Computed values

Compound	Space group	System	Functional	Result
AuPt	P4/mmm	(110) surface, 7.9 Å film	DFT (PBEsol)	work function Φ 5.6 eV
trigonal MgZn<sub>5</sub>O<sub>6</sub>	P31m	-	DFT (PBEsol)	a-axis length 5.609 Å; lattice parameter c 5.202 Å; crystallographic density D<sub>x</sub> 5.240 g cm⁻³; mean NN distance 1.970 Å; minimum nearest-neighbour distance 1.966 Å